First-principles data

| Crystal | System | Functional | Remark | Result |
|---|---|---|---|---|
| (111)-oriented bixbyite Sc<sub>2</sub>O<sub>3</sub> with a clean surface | reaction Sc* + Hacac(g) → Sc(acac)* + H* (on O) at a top Sc atom (originally bonded to 5 O), 1.67 nm² cell | RPBE//r2SCAN+rVV10 | not checked against measurements; a state may be metastable | reaction energy of ligand uptake -1.00 eV |
| polar orthorhombic (Pca21) HfO2 with Al on 6.25% of the cation sites and compensating vacancies on 1.56% of the O sites | clamped to the polar phase's (111) plane at -2% biaxial strain, in its own lowest orientation, one quasi-random Hf30Al2O63 cell | PBEsol | not checked against measurements; the best-oriented polar phase is strongly distorted | short lattice constant of the pseudocubic cell 5.004 angstrom; intermediate pseudocubic lattice constant 5.022 angstrom; longest cell edge in the pseudocubic setting 5.197 angstrom |
| 2H-tungsten disulfide | La-for-W substitution | DD-RSH-CAM | this method missed its lab check | maximum stable charge state, q<sub>max</sub> 0.00 e |
| fluorite calcium fluoride | vanadium-for-Ca substitution, with the pure elements as reservoirs | rev-vdW-DF2 with HSE06 band edges | not checked against measurements | formation energy ΔE<sub>f</sub> with the Fermi level at the center of the bandgap 4.27 eV; favored charge state for the Fermi level at the gap center 1 e |
| the reaction RuO(CH2CHCHCH2)* → Ru(CH2CHCHCH2)* + O* on Ru(0001) | - | harmonic transition-state theory on RPBE//rev-vdW-DF2 | - | 200 °C forward rate constant, log10(k/s⁻¹) 10.2; 300 °C forward rate constant, log10(k/s⁻¹) 10.7; 400 °C forward rate constant, log10(k/s⁻¹) 11.0; log10 of the reverse rate constant in s⁻¹ at 300 °C, per site at unit coverages 7.9 |
| (La, Ta)-codoped t-ZrO<sub>2</sub> (P42/nmc) with dopants on 6.25% and 6.25% of cation sites, respectively | clamped to the polar phase's (001) plane at 0% biaxial strain, in its own lowest orientation, one quasi-random Zr28La2Ta2O64 cell | r²SCAN | not checked against measurements | mean optical dielectric constant 5.03 |
| BuSH adsorbed on bare TiN(100) | coverage 0.86 per nm², intact | r2SCAN+rVV10 | - | shortest bond length between an S atom of the adsorbate and an Ti atom of the surface 2.69 angstrom; maximum adsorption-induced S–C bond length change 0.011 angstrom |
| bare Mo(110) surface | H2 adsorbed on a full inhibitor layer of hexanethiol (bound by HexSH → C6H13* + S* + ½ H2; 2.6 per nm²), 1.54 nm² cell, gas at 10 Pa | transition-state theory on optB88-vdW//r2SCAN+rVV10 | r2SCAN+rVV10 missed its lab check on layers' densities and losses | base-10 logarithm of the equilibrium fractional coverage of the intact adsorbate at 250 °C, without reactions -6.9 |